First-principles data

With r²SCAN, we obtain for cubic InPt4Nd in No. 216 a plasma frequency of 3.49 eV, a rms Fermi velocity of 4.00 ×10⁵ m/s and a resistivity times mean free path of 17.0 ×10⁻¹⁶ Ω m².
With r²SCAN, we obtain for orthorhombic Sr10Si10O in No. 71 a plasma frequency of 1.65 eV, a rms Fermi velocity of 3.15 ×10⁵ m/s, a resistivity times mean free path of 59.8 ×10⁻¹⁶ Ω m², a lowest plasma frequency of 1.02 eV, a highest plasma frequency of 2.29 eV and a resistivity times mean free path along best axis of 32.8 ×10⁻¹⁶ Ω m².
With r²SCAN, we obtain for hexagonal CuTmGe in No. 194 a plasma frequency of 2.93 eV, a rms Fermi velocity of 4.82 ×10⁵ m/s, a resistivity times mean free path of 33.0 ×10⁻¹⁶ Ω m², a lowest plasma frequency of 1.90 eV, a highest plasma frequency of 3.33 eV and a resistivity times mean free path along best axis of 25.7 ×10⁻¹⁶ Ω m².
Calculations on Heusler Cu2HfAl in Fm-3m with r²SCAN yield a plasma frequency of 5.90 eV, a rms Fermi velocity of 8.33 ×10⁵ m/s and a resistivity times mean free path of 11.8 ×10⁻¹⁶ Ω m².
With r²SCAN, we obtain for rhombohedral Mo6ScS8 in No. 148 a plasma frequency of 1.59 eV, a rms Fermi velocity of 2.33 ×10⁵ m/s, a resistivity times mean free path of 46.0 ×10⁻¹⁶ Ω m², a lowest plasma frequency of 1.07 eV, a highest plasma frequency of 2.31 eV and a resistivity times mean free path along best axis of 21.9 ×10⁻¹⁶ Ω m².
Calculations on monoclinic Hf2Sc3 in No. 15 with r²SCAN yield a plasma frequency of 2.38 eV, a rms Fermi velocity of 1.93 ×10⁵ m/s, a resistivity times mean free path of 18.6 ×10⁻¹⁶ Ω m², a lowest plasma frequency of 2.10 eV, a highest plasma frequency of 2.62 eV and a resistivity times mean free path along best axis of 15.9 ×10⁻¹⁶ Ω m².
With r²SCAN, we obtain for tetragonal SnGaPt5 in No. 123 a plasma frequency of 4.07 eV, a rms Fermi velocity of 4.83 ×10⁵ m/s, a resistivity times mean free path of 17.1 ×10⁻¹⁶ Ω m², a lowest plasma frequency of 3.69 eV, a highest plasma frequency of 4.25 eV and a resistivity times mean free path along best axis of 15.2 ×10⁻¹⁶ Ω m².
With r²SCAN, we obtain for tetragonal Zn7PdY2 in No. 115 a plasma frequency of 5.53 eV, a rms Fermi velocity of 6.49 ×10⁵ m/s, a resistivity times mean free path of 10.8 ×10⁻¹⁶ Ω m², a lowest plasma frequency of 4.58 eV, a highest plasma frequency of 5.94 eV and a resistivity times mean free path along best axis of 9.20 ×10⁻¹⁶ Ω m².
With r²SCAN, we obtain for Cr3Rh in Pm-3n a plasma frequency of 2.24 eV, a rms Fermi velocity of 1.56 ×10⁵ m/s and a resistivity times mean free path of 16.2 ×10⁻¹⁶ Ω m².
Calculations on Y5Bi4Te in I4/m with r2SCAN+rVV10 yield a plasma frequency of 3.11 eV, a rms Fermi velocity of 7.08 ×10⁵ m/s, a resistivity times mean free path of 36.5 ×10⁻¹⁶ Ω m², a lowest plasma frequency of 3.08 eV, a highest plasma frequency of 3.16 eV and a resistivity times mean free path along best axis of 34.7 ×10⁻¹⁶ Ω m².
Calculations on orthorhombic CrTiSb in No. 62 with r²SCAN yield a plasma frequency of 1.26 eV, a rms Fermi velocity of 2.14 ×10⁵ m/s, a resistivity times mean free path of 70.6 ×10⁻¹⁶ Ω m², a lowest plasma frequency of 0.67 eV, a highest plasma frequency of 1.54 eV and a resistivity times mean free path along best axis of 47.4 ×10⁻¹⁶ Ω m².
Calculations on tetragonal AlNi15Ge4 in No. 123 with r²SCAN yield a plasma frequency of 1.81 eV, a rms Fermi velocity of 1.61 ×10⁵ m/s, a resistivity times mean free path of 30.0 ×10⁻¹⁶ Ω m², a lowest plasma frequency of 1.52 eV, a highest plasma frequency of 1.94 eV and a resistivity times mean free path along best axis of 25.4 ×10⁻¹⁶ Ω m².
With r²SCAN, we obtain for rhombohedral dititanium nitride (Ti2N) in No. 166 a plasma frequency of 3.29 eV, a rms Fermi velocity of 3.60 ×10⁵ m/s, a resistivity times mean free path of 17.1 ×10⁻¹⁶ Ω m², a lowest plasma frequency of 2.08 eV, a highest plasma frequency of 3.76 eV and a resistivity times mean free path along best axis of 13.2 ×10⁻¹⁶ Ω m².
Calculations on tetragonal Cu4Pt4Ni in No. 139 with r²SCAN yield a plasma frequency of 3.98 eV, a rms Fermi velocity of 3.37 ×10⁵ m/s, a resistivity times mean free path of 12.3 ×10⁻¹⁶ Ω m², a lowest plasma frequency of 3.97 eV, a highest plasma frequency of 4.01 eV and a resistivity times mean free path along best axis of 11.9 ×10⁻¹⁶ Ω m².
With r²SCAN, we obtain for monoclinic CoTa2Si2 in No. 12 a plasma frequency of 2.01 eV, a rms Fermi velocity of 2.89 ×10⁵ m/s, a resistivity times mean free path of 38.0 ×10⁻¹⁶ Ω m², a lowest plasma frequency of 1.85 eV, a highest plasma frequency of 2.28 eV and a resistivity times mean free path along best axis of 29.3 ×10⁻¹⁶ Ω m².
Calculations on tetragonal Ga2PdRu in No. 123 with r²SCAN yield a plasma frequency of 5.32 eV, a rms Fermi velocity of 6.78 ×10⁵ m/s, a resistivity times mean free path of 13.8 ×10⁻¹⁶ Ω m², a lowest plasma frequency of 5.18 eV, a highest plasma frequency of 5.39 eV and a resistivity times mean free path along best axis of 13.7 ×10⁻¹⁶ Ω m².
With r²SCAN, we obtain for tetragonal ZnPt4Pd4 in No. 139 a plasma frequency of 5.54 eV, a rms Fermi velocity of 3.93 ×10⁵ m/s, a resistivity times mean free path of 7.61 ×10⁻¹⁶ Ω m², a lowest plasma frequency of 5.53 eV, a highest plasma frequency of 5.54 eV and a resistivity times mean free path along best axis of 7.50 ×10⁻¹⁶ Ω m².
Calculations on hexagonal Ni4LaCaGe2 in No. 187 with r²SCAN yield a plasma frequency of 5.17 eV, a rms Fermi velocity of 5.75 ×10⁵ m/s, a resistivity times mean free path of 11.2 ×10⁻¹⁶ Ω m², a lowest plasma frequency of 1.98 eV, a highest plasma frequency of 6.18 eV and a resistivity times mean free path along best axis of 8.00 ×10⁻¹⁶ Ω m².
Calculations on tetragonal InIrNi2B in No. 123 with r²SCAN yield a plasma frequency of 4.06 eV, a rms Fermi velocity of 4.35 ×10⁵ m/s, a resistivity times mean free path of 14.1 ×10⁻¹⁶ Ω m², a lowest plasma frequency of 3.86 eV, a highest plasma frequency of 4.16 eV and a resistivity times mean free path along best axis of 13.3 ×10⁻¹⁶ Ω m².
Calculations on Ta6CN2 in P-31m with r²SCAN yield a plasma frequency of 3.98 eV, a rms Fermi velocity of 5.29 ×10⁵ m/s, a resistivity times mean free path of 17.1 ×10⁻¹⁶ Ω m², a lowest plasma frequency of 3.57 eV, a highest plasma frequency of 4.69 eV and a resistivity times mean free path along best axis of 12.7 ×10⁻¹⁶ Ω m².
Calculations on tetragonal Au6PdCa in No. 123 with r²SCAN yield a plasma frequency of 5.65 eV, a rms Fermi velocity of 8.13 ×10⁵ m/s, a resistivity times mean free path of 13.3 ×10⁻¹⁶ Ω m², a lowest plasma frequency of 5.53 eV, a highest plasma frequency of 5.89 eV and a resistivity times mean free path along best axis of 12.6 ×10⁻¹⁶ Ω m².
Calculations on orthorhombic PtTaSi in No. 62 with r²SCAN yield a plasma frequency of 2.98 eV, a rms Fermi velocity of 3.21 ×10⁵ m/s, a resistivity times mean free path of 19.3 ×10⁻¹⁶ Ω m², a lowest plasma frequency of 2.86 eV, a highest plasma frequency of 3.15 eV and a resistivity times mean free path along best axis of 17.6 ×10⁻¹⁶ Ω m².
With r²SCAN, we obtain for rhombohedral ZrSrP2 in No. 160 a plasma frequency of 1.45 eV, a rms Fermi velocity of 3.99 ×10⁵ m/s, a resistivity times mean free path of 99.5 ×10⁻¹⁶ Ω m², a lowest plasma frequency of 0.87 eV, a highest plasma frequency of 1.66 eV and a resistivity times mean free path along best axis of 78.3 ×10⁻¹⁶ Ω m².
With r2SCAN+rVV10, we obtain for monoclinic Ga2PdBa8 in No. 12 a plasma frequency of 1.38 eV, a rms Fermi velocity of 2.43 ×10⁵ m/s, a resistivity times mean free path of 69.5 ×10⁻¹⁶ Ω m², a lowest plasma frequency of 0.82 eV, a highest plasma frequency of 1.95 eV and a resistivity times mean free path along best axis of 39.8 ×10⁻¹⁶ Ω m².
Calculations on LaYCu4Sn4 in P4mm with r²SCAN yield a plasma frequency of 4.23 eV, a rms Fermi velocity of 6.63 ×10⁵ m/s, a resistivity times mean free path of 19.3 ×10⁻¹⁶ Ω m², a lowest plasma frequency of 3.45 eV, a highest plasma frequency of 4.57 eV and a resistivity times mean free path along best axis of 16.7 ×10⁻¹⁶ Ω m².
Calculations on orthorhombic BiAu3La in No. 63 with r²SCAN yield a plasma frequency of 4.56 eV, a rms Fermi velocity of 6.40 ×10⁵ m/s, a resistivity times mean free path of 16.5 ×10⁻¹⁶ Ω m², a lowest plasma frequency of 2.62 eV, a highest plasma frequency of 5.29 eV and a resistivity times mean free path along best axis of 11.8 ×10⁻¹⁶ Ω m².
Calculations on monoclinic Ga2NiLa2 in No. 12 with r²SCAN yield a plasma frequency of 2.72 eV, a rms Fermi velocity of 2.97 ×10⁵ m/s, a resistivity times mean free path of 21.6 ×10⁻¹⁶ Ω m², a lowest plasma frequency of 1.75 eV, a highest plasma frequency of 3.71 eV and a resistivity times mean free path along best axis of 12.9 ×10⁻¹⁶ Ω m².
Calculations on orthorhombic Ga2V5Nb in No. 55 with r²SCAN yield a plasma frequency of 2.56 eV, a rms Fermi velocity of 2.11 ×10⁵ m/s, a resistivity times mean free path of 17.7 ×10⁻¹⁶ Ω m², a lowest plasma frequency of 2.39 eV, a highest plasma frequency of 2.73 eV and a resistivity times mean free path along best axis of 15.4 ×10⁻¹⁶ Ω m².
With r²SCAN, we obtain for monoclinic Al4Fe2HfSc in No. 6 a plasma frequency of 2.01 eV, a rms Fermi velocity of 2.20 ×10⁵ m/s, a resistivity times mean free path of 29.6 ×10⁻¹⁶ Ω m², a lowest plasma frequency of 1.45 eV, a highest plasma frequency of 2.38 eV and a resistivity times mean free path along best axis of 23.9 ×10⁻¹⁶ Ω m².
Calculations on rhombohedral SnRu2NiSc4 in No. 166 with r²SCAN yield a plasma frequency of 3.61 eV, a rms Fermi velocity of 4.68 ×10⁵ m/s, a resistivity times mean free path of 18.9 ×10⁻¹⁶ Ω m², a lowest plasma frequency of 3.30 eV, a highest plasma frequency of 3.75 eV and a resistivity times mean free path along best axis of 17.5 ×10⁻¹⁶ Ω m².
With r²SCAN, we obtain for LaYIn3 in Cmcm a plasma frequency of 3.35 eV, a rms Fermi velocity of 4.64 ×10⁵ m/s, a resistivity times mean free path of 21.5 ×10⁻¹⁶ Ω m², a lowest plasma frequency of 2.09 eV, a highest plasma frequency of 4.37 eV and a resistivity times mean free path along best axis of 13.9 ×10⁻¹⁶ Ω m².
Calculations on tetragonal CuHf in No. 129 with r²SCAN yield a plasma frequency of 4.87 eV, a rms Fermi velocity of 5.23 ×10⁵ m/s, a resistivity times mean free path of 11.4 ×10⁻¹⁶ Ω m², a lowest plasma frequency of 3.77 eV, a highest plasma frequency of 5.34 eV and a resistivity times mean free path along best axis of 9.56 ×10⁻¹⁶ Ω m².